At the LAK on r2SCAN geometries level, an O atom (bonded to 1 In and 2 Ga; 3.76 Å from the defect) at interstitial H (charge -1; as a hydroxyl; nearest metals In at 2.6 Å, Ga at 2.6 Å, Ga at 3.1 Å, In at 3.3 Å and Ga at 3.4 Å) in amorphous InGaZnO4 of low density (5.53 g/cm³) (remark: such values missed their lab check; a learned potential made the glass; metals trap two of the electrons, and in HSE06 such forms are almost never as stable as charge +1; the sign means little, as η is near 1) shows a quadrupole coupling C_Q of ¹⁷O of -5.00 MHz.